First-principles data

1. KYPo2 (space group P63/mmc): SG4 relative permittivity ε$_{r}$ (electronic contribution, averaged over directions) 8.213, zero-frequency electronic refractive index (directional average) 2.866, extraordinary minus ordinary refractive index -0.554
2. TiCd$_{6}$O$_{8}$ (space group Fm$\bar{3}$m): r2SCAN meta-GGA (remark: doubtful) relative permittivity ε$_{r}$ (electronic contribution, averaged over directions) 5.164, zero-frequency electronic refractive index (directional average) 2.272
3. Pt$_{2}$KSe$_{3}$ (space group R$\bar{3}$m): AK13 relative permittivity ε$_{r}$ (electronic contribution, averaged over directions) 7.653, zero-frequency electronic refractive index (directional average) 2.766
4. Sr6Sb2AsBr3 (space group C2/m): r2SCAN meta-GGA relative permittivity ε$_{r}$ (electronic contribution, averaged over directions) 5.388, zero-frequency electronic refractive index (directional average) 2.321
5. Cd$_{2}$RbBO$_{3}$Br$_{2}$ (space group R32): r²SCAN+D3(BJ) relative permittivity ε$_{r}$ (electronic contribution, averaged over directions) 2.555, zero-frequency electronic refractive index (directional average) 1.598, extraordinary minus ordinary refractive index 0.036
6. Nb$_{3}$TaN$_{4}$O$_{4}$ (space group P1): r²SCAN+D3(BJ)-ATM relative permittivity ε$_{r}$ (electronic contribution, averaged over directions) 9.033, zero-frequency electronic refractive index (directional average) 3.006
7. Mg2Zn2SnGeO8 (space group C2/m): r2SCAN meta-GGA relative permittivity ε$_{r}$ (electronic contribution, averaged over directions) 3.640, zero-frequency electronic refractive index (directional average) 1.908
8. Ba2Cu2SSeTe (space group Cm): r2SCAN meta-GGA (remark: doubtful) relative permittivity ε$_{r}$ (electronic contribution, averaged over directions) 7.491, zero-frequency electronic refractive index (directional average) 2.737
9. AuSiAs (space group R3m): HLE16 relative permittivity ε$_{r}$ (electronic contribution, averaged over directions) 9.046, zero-frequency electronic refractive index (directional average) 3.008
10. Li$_{2}$GeSe$_{2}$Te (space group Imm2), +3% biaxial strain parallel to (001): r2SCAN meta-GGA (remark: doubtful) relative permittivity ε$_{r}$ (electronic contribution, averaged over directions) 5.938, zero-frequency electronic refractive index (directional average) 2.437
11. ZrHfMgCaN$_{4}$ (space group P2/m): DFT (PBEsol) (remark: doubtful) relative permittivity ε$_{r}$ (electronic contribution, averaged over directions) 9.336, zero-frequency electronic refractive index (directional average) 3.055
12. Cd$_{2}$Sn$_{2}$SeTe$_{3}$ (space group Pm): DFT (PBEsol) (remark: doubtful) relative permittivity ε$_{r}$ (electronic contribution, averaged over directions) 13.13, zero-frequency electronic refractive index (directional average) 3.624